WMo2Ge6 in C2/m / DFT (PBEsol) / D(E) averaged from about 0.4 eV below to about 0.4 eV above EF: 0.254 states/eV per atom
VGe3 in Pm-3n / DFT (PBEsol) / D(E) averaged from about 0.4 eV below to about 0.4 eV above EF: 0.640 states/eV per atom / spin polarisation of the electronic states near the Fermi level: -18.83 % / maximum spin magnetic moment on a single atom: 1.357 Bohr magnetons
ordered Zr0.5Ti0.5N in P4/mmm, neutral point defect v_Ti, 32-atom host supercell / DFT-LDA / D(E) averaged from about 0.4 eV below to about 0.4 eV above EF: 0.395 states/eV per atom
δ-Pd2Al3 / rSCAN / D(E) averaged from about 0.4 eV below to about 0.4 eV above EF: 0.226 states/eV per atom